First-principles data

| Crystal | Space group | Method | Result | experiment |
|---|---|---|---|---|
| microcline (KAlSi3O8) | - | DFT-HSE06 | highest principal lattice thermal conductivity at 300 K from the Peierls–Boltzmann equation with the HSE06 hybrid functional 2.75 W/(m·K) | - |
| As1 Pt2 Se1 | P-6m2 | r2SCAN+rVV10 | formation enthalpy -0.15 eV atom⁻¹ | - |
| 1T-GeS2 | P-3m1 | TASK | theoretical bandgap 1.40 eV | GeS2 (amorphous): optical gap = 3.2 eV (298 K, approximate) |
| Cu2 Mo1 Se4 | I-42m | r2SCAN+rVV10 | crystallographic density D_x 5.51 g cm⁻³; E_compound − E_competing phases 37 meV atom⁻¹; E_coh per atom 3.98 eV atom⁻¹ | - |